ordered GaSn0.75Si0.25 in I-42m
functional: PET-OMAD-S (machine-learned potential)
elastic modulus C11: 85.96 GPa
elastic modulus C12: 47.16 GPa
elastic modulus C13: 35.62 GPa
elastic modulus C33: 98.44 GPa
elastic modulus C44: 4.69 GPa

Ca3Cu2O4Cl2 in I4/mmm, -1.2% uniaxial strain along [001]
functional: DFT-r2SCAN
atomic volume: 14.3 A^3/atom

Ba3Mn2WO9 in P6_3/mmc
functional: PBE+U
maximum site-projected spin moment: 4.060 μ_B

KMgP in P4/nmm, -1.5% biaxial strain parallel to (110)
functional: DFT-PBEsol
strain energy per atom: 2.799 meV per atom
⟨σ_∥⟩ (tension positive): -1.223 GPa

Sc2AlN3 in Immm, sheared by +2.25% between the [001] and [100] axes
functional: DFT-PBEsol
lowest optical phonon frequency at Γ (imaginary shown as negative): 123.1 cm-1

HfW2NbC4 in Pmm2
functional: MACE-MPA-0 (machine-learned potential)
incompressibility: 334 GPa

Ge3Hf3N8 in Pm
functional: PET-OMat-S (machine-learned potential)
atomic volume: 14.8 A^3/atom

Rb3K3Au2O2 in P-4m2, -1.2% uniaxial deformation along [110]
functional: SevenNet-l3i5 (machine-learned potential)
strain energy per atom: 0.347 meV per atom
uniaxial stress σ (positive in tension): -0.281 GPa